First-principles data

Formula; Theory; Remark; Adsorption energy at the step foot, relative to the free atom (negative = bound) [eV]
single Sn adatom at an A step (with a square microfacet) of Rh(111); PBEsol; the same calculation in r2SCAN+rVV10 missed its lab check on metal adatoms; -6.101